First-principles data

crystal, case, theory, remark, activation barrier from the adsorbed reactant [eV]
"dissociation of adsorbed SiH2Cl2 into adsorbed SiH2Cl and Cl on Br-covered, Si-terminated tetragonal WSi2(112) (6.4 Br nm⁻²)", in-plane cell area 1.24 nm², optB88-vdW//rev-vdW-DF2, the same calculation in rev-vdW-DF2 missed its lab check on clean surfaces' barriers; the surface itself rearranges; an adsorbed state may be short-lived; the layer has a lower arrangement that the search missed, 2.02